rev-vdW-DF2 predicts that Ir(CH₂CHCH₂)₃* → Ir(CH₂CHCH₂)₂* + CH₂CHCH₂* on CH₃C-precovered Ir(111) (3.7 CH₃C/nm²) (slab area 1.61 × 10⁻¹⁴ cm² per cell) (remark: this method missed its lab check on clean surfaces' barriers) has an activation energy (E_a) relative to the adsorbed reactant state of 1.10 eV, an E_a,rev (from separately adsorbed products) of 3.76 eV and a transition-state level on the energy profile, with the gas-phase reactant as zero of 0.35 eV. RPBE//rev-vdW-DF2 gives the reaction cyclo[CH2CH2CH2CHCH2CH2CHCH]* → cod* + H* on Al/Cu-terminated θ-CuAl2(101) (cod: 1,5-cyclooctadiene) (remark: the barrier may be too low, as DFT didn't follow the whole path) an activation energy (E_a) relative to the adsorbed reactant state of 1.34 eV. optB88-vdW//rev-vdW-DF2 predicts that the reaction Rh(C2H4)2(acac)* → Rh(C2H4)(acac)* + C2H4* on Rh(111) precovered with 23.5 B per nm² (1.57 nm² cell, acac: acetylacetonate) (remark: the same calculation in rev-vdW-DF2 missed its lab check on clean surfaces' barriers; an adsorbed state may be short-lived; the layer has a lower arrangement that the search missed; the surface itself rearranges; the search may have missed a lower arrangement of the layer) has an activation energy (E_a) relative to the adsorbed reactant state of 0.37 eV. rev-vdW-DF2 gives the reaction Ru(PhEt)(chd)* → Ru(cyclo[CH2CHCHCHCHCH])(PhEt)* + H* on Ru(10-15) precovered with 11.8 H per nm² (1.69 nm² cell, PhEt: ethylbenzene, chd: 1,3-cyclohexadiene) (remark: this method missed its lab check on clean surfaces' barriers; an adsorbate's ring lies on the surface, and has nearly left its metal; the barrier may be too low, as DFT didn't follow the whole path) an activation energy (E_a) relative to the adsorbed reactant state of 0.36 eV. RPBE//rev-vdW-DF2 gives TaCl₅* → TaCl₄* + Cl* on Ta-precovered, Si-terminated TaSi₂(101̄2) (17.7 Ta/nm²) (slab area 1.53 × 10⁻¹⁴ cm² per cell) (remark: the surface itself rearranges; an adsorbed state may be short-lived; it may split as it lands; the layer has a lower arrangement that the search missed) an activation energy (E_a) relative to the adsorbed reactant state of 0.91 eV. rev-vdW-DF2 predicts that the dissociation of SiH₃CH₃* into SiH₂CH₃* and H* on the Si-terminated Mo₃Si(110) surface precovered with 17.7 Si atoms/nm² (slab area 1.35 × 10⁻¹⁴ cm² per cell) (remark: this method missed its lab check on clean surfaces' barriers; the search may have missed a lower arrangement of the layer) has an activation energy (E_a) relative to the adsorbed reactant state of 0.73 eV and a transition-state level on the energy profile, with the gas-phase reactant as zero of 0.30 eV. rev-vdW-DF2 gives the reaction SiH3Cl* → SiH3* + Cl* on Si-terminated IrSi(011) (axes b < a < c) precovered with 4.4 PF3 per nm² (slab area 1.57 × 10⁻¹⁴ cm² per cell) (remark: this method missed its lab check on clean surfaces' barriers; only an estimate, as no saddle converged) an activation energy (E_a) relative to the adsorbed reactant state of 0.50 eV and a transition-state level on the energy profile, with the gas-phase reactant as zero of 0.22 eV. rev-vdW-DF2 gives the reaction MoO2(acac)2* → MoO2(acac)* + acac* on Mo(110) precovered with 9.1 NH per nm² (1.75 nm² cell, acac: acetylacetonate) (remark: this method missed its lab check on clean surfaces' barriers; the layer rearranges into a higher form than its reference, and a lower one may exist; the layer has a lower arrangement that the search missed; the barrier may be too high, as the path starts above the reactants' lowest state; only an estimate, as no saddle converged) an activation energy (E_a) relative to the adsorbed reactant state of 2.38 eV.